Within r²SCAN molecular dynamics, one impact of a neutral 75 eV Ar atom on Si(100)-(2×1), with one F on each dimer atom (incident along the normal, on a line that passes 1.31 Å from Si 2.5 Å below the top and 0.63 Å from Si 3.9 Å below the top, slab at 0 K, depths below the host's highest atom, negative above it) (remark: one trajectory, not a mean) is found to have a projectile nearest-neighbour distance after 21.3 fs of 2.65 Å, a projectile nearest-neighbour distance after 24.8 fs of 2.28 Å, a projectile nearest-neighbour distance after 39.1 fs of 1.30 Å, a projectile nearest-neighbour distance after 44.2 fs of 1.79 Å, a projectile nearest-neighbour distance after 208.9 fs of 2.99 Å and a projectile nearest-neighbour distance after 349.6 fs of 2.86 Å.
Substitutional Au on the Ge site at the Lomer dislocation core in germanium (space group #227) (Burgers vector 1/2⟨110⟩, line along ⟨110⟩, glide plane (001), core structure: 5/7 ring, one defect per 16.1 Å of line) was studied in HSE06 on r²SCAN geometries (remark: the same calculation in r2SCAN missed its lab check in Si; a lower bound; may be much too strong, as the cell's other dislocations add to the shear; an electronic state is unsure; the crystal between the cell's cores is strongly sheared), where its dislocation binding energy (positive = attractive), E$_F$ at 12% of the gap above the VBM, charge -1 at the core and +1 in the bulk equals 0.92 eV.
antipolar o-HfO$_2$ (Pbca) with 3.12% of cation sites occupied by Al and 3.12% by P (relaxed lattice parameters and positions (zero stress), one Hf$_{30}$AlPO$_{64}$ SQS, no configurational averaging) was studied in r²SCAN+rVV10, where its effective coordination number of oxygen equals 3.2 and its mean bond length around O equals 2.084 Å.
Within r²SCAN-D4/SMD//B3LYP-D4 with no outer waters, the aqueous equilibrium [Cu(H2PO4)2(H2O)4] + H2PO4⁻ ⇌ [Cu(H2PO4)3(H2O)2]⁻ + 2 H2O (ligand, in any protonation state: phosphate) (remark: the same calculation in ωB97M-V/SMD missed its lab check; the method's mean absolute error on like measurements is 10.1 log units) is found to have a lg K for complex formation at 25 °C of 6.5.
Within r²SCAN, the N$_{O}$–La$_{Zr}$ complex in monoclinic zirconium dioxide (space group #14) (charge 0, on the O site with 4 Zr at 2.15 to 2.27 Å, atom: O with 2 Zr at 1.99 to 2.10 Å and 1 La at 2.29 Å, 2.3 Å from the defect) is found to have a ground-state partial charge on oxygen from Bader analysis of -1.29 e and a Bader charge difference Δq of O (defective minus pristine crystal) of 0.01 e.
Within r²SCAN on r²SCAN+rVV10 geometries, the reaction Si-OH + H2S → Si-SH + H2O of one molecule with one Si-OH bond in SiO$_2$ (amorphous, Si:OH = 6:1, model formula Si$_{36}$O$_{75}$H$_6$) (single typical site, bond length 1.61 Å, target Si coordination: 4 O, leaving O coordination: 1 H and 1 Si, angle to the bond at O: 120°) (remark: barely checked against measurements; the glass is a bond-switching model; probably about 0.2 eV too low, to judge by coupled cluster on molecules) is found to have an energy of the activated complex relative to the free gas and the bare glass of 1.86 eV and an energy barrier relative to the most stable pre-reaction complex at the bond of 2.04 eV.
Within PBEsol on HSE06 geometries, the Cu$_{i}$–Lu$_{Hf}$ complex in monoclinic hafnia (charge +1, spin 1/2, about C1 symmetry, nucleus: Cu with 4 O at 1.90 to 1.92 Å and 2 Hf at 2.55 Å, part of the defect and with the most spin) (remark: not checked against measurements) is found to have a ⁶³Cu NQCC (eQV_zz/h) of -11.6 MHz.
V_P close to the coherent In$_{0.5}$Ga$_{0.5}$As/InP(001) heterointerface, In$_{0.5}$Ga$_{0.5}$As strained to InP (8.2 Å into the InP from interface 1, site bonded to 4 In) was studied in HSE06 (remark: one site in one model; a metastable level; this method missed its lab check; includes rebonding), where its vertical transition level relative to the valence band maximum of In$_{0.5}$Ga$_{0.5}$As, q = 0 → -1 equals 1.03 eV, its relaxation energy after the vertical transition from charge 0 to -1 equals 0.54 eV, its vertical transition level relative to the valence band maximum of In$_{0.5}$Ga$_{0.5}$As, q = -1 → 0 equals 0.08 eV, its relaxation energy after the vertical transition from charge -1 to 0 equals 0.41 eV and its 1D configuration coordinate offset ΔQ, charge states 0/-1 equals 14.0 amu^½ Å.